Simulation summary

1. SiHCl$_3$(ads) on β-Si$_3$N$_4$(0001), surface termination 6.0 NH$_2$/nm² + 6.0 NH/nm², undissociated, 0.67 molecules/nm²: r²SCAN+rVV10 adsorbate charge state from Bader charge analysis (net charge, electron gain negative) -0.05 e, adsorbate-induced shift of the vacuum level 0.47 eV
2. the gas-phase dissociative electron attachment e⁻ + MoCp(CO)(NO) → Mo(CO)(NO)⁻ + Cp: r²SCAN-D4//ωB97X-D3(BJ) (remark: not checked against measurements) 0 K thermochemical limit for the reaction 3.05 eV
3. H-transfer step from adsorbed CH3CNHC to the Ru(0001) surface, CH3CNHC* → CH3CNC* + H*: optB88-vdW//rev-vdW-DF2 (remark: not checked against measurements) energy of reaction with all species adsorbed separately -0.12 eV
4. bare MgO(100), surface O atom (bonded to 5 Mg, and to Ga of the adsorbate; 0.2 Å above the adsorbate-free surface's top heavy atom) beside intact adsorbed GaMe3, coverage 0.71 per nm²: PBEsol ΔSCF on r²SCAN+rVV10 geometries (remark: its lab check passed, but had no case like this) O 1s binding energy (referenced to the vacuum level of the adsorbate-free surface, calibrated to one measured line) 534.57 eV, O 1s CLS relative to the substrate component 0.53 eV
5. AuGa$_2$ in Fm$\bar{3}$m, cubic: RPBE (remark: not checked against measurements) total EPC strength λ 0.610, transport electron-phonon coupling constant λ$_{tr}$ 0.547, ω$_{ln}$ (log-averaged phonon frequency) 8.52 meV [lab value: electron–phonon coupling constant 0.442 (fluorite, single crystal, by McMillan's formula, from measured Tc, assuming mu* = 0.1)]
6. polar orthorhombic (Pca21) ZrO2 with Ce on 6.25% of the cation sites, (001) film at -2% biaxial strain, one quasi-random Zr30Ce2O64 cell, single domain, axis 1 the long one and 3 along the polarization as counted from fluorite: DFT-PBEsol (remark: not checked against measurements) substrate-clamped piezoelectric constant d$_{33}$,f in the out-of-plane direction -2.62 pm/V
7. reaction Ti(CH3CH(CH3)O)* → Ti(CH3C(CH3)O)* + H* on Si-terminated C54-TiSi2(111): rev-vdW-DF2 (remark: this method puts whole depositions too far uphill) energy of reaction with all species adsorbed separately 0.56 eV
8. wurtzite gallium nitride in P6$_3$mc, hexagonal, vacant gallium site, charge -1, spin 1, about Cs symmetry, nucleus: N with 3 Ga at 1.92 to 1.93 Å, with the most spin, mean of 2 alike: r²SCAN on HSE06 geometries (remark: in a test radical the isotropic part was over 25% off the all-electron value) isotropic part of the nitrogen-14 hyperfine tensor 29.7 MHz, dipolar hyperfine coupling T of ¹⁴N (A∥ = A$_{iso}$ + 2T) 18.0 MHz
9. hafnon (hafnium silicate), silicon-on-hafnium antisite, charge +1, spin 1/2, about C1 symmetry, nucleus: O with 2 Si at 1.69 to 1.79 Å and 1 Hf at 2.52 Å, 2.64 Å from the atom with the most spin: r²SCAN on HSE06 geometries (remark: a lower, rearranged state exists; in a test radical the isotropic part was over 25% off the all-electron value) isotropic hyperfine parameter a for ¹⁷O -8.31 MHz, axial component of the ¹⁷O hyperfine tensor, (A∥ − A$_{iso}$)/2 -4.94 MHz
10. amorphous oxide with a metal composition of In:Ga:Zn = 3:1:2, O atom (bonded to 1 In, 1 Ga and 1 Zn; 2.88 Å from the defect) at an O vacancy (charge +2; the missing O was bonded to 1 In, 1 Ga and 2 Zn; nearest metals Zn at 2.3 Å, In at 2.7 Å, Zn at 2.7 Å, Ga at 2.9 Å and Ga at 3.3 Å): LAK on r²SCAN geometries (remark: such values missed their lab check; a learned potential made the glass) nuclear quadrupole coupling constant C_Q of ¹⁷O 3.27 MHz
11. extra O atom at an interstitial site near the amorphous SiO$_2$/amorphous InGaZnO$_4$ interface, 2.9 Å into the amorphous InGaZnO4 from interface 2, bonded to 2 O + 1 Zn at charge +2, bonded to 1 In + 1 Si + 2 Zn at charge -2, Fermi level at the VBM of amorphous InGaZnO4, against O2 molecules: DFT (r2SCAN) (remark: one site in one model; its depth differs with its charge; not checked against measurements) formation energy of the defect with charge q = +1 0.40 eV, formation energy of the defect with charge q = -1 1.82 eV
12. (101) face of alpha-cristobalite (SiO$_2$) bearing 4.9 OCH$_3$ groups per square nanometer, surface Si atom (bonded to 4 O; 2.3 Å below the surface's top heavy atom; one of 4 alike): HSE06 ΔSCF on r²SCAN+rVV10 geometries (remark: its lab check passed, but had no case like this) Si 2p3/2 ionization potential (IP, relative to vacuum, aligned to one experimental line) 107.45 eV, Si 2p3/2 CLS relative to the substrate component -0.17 eV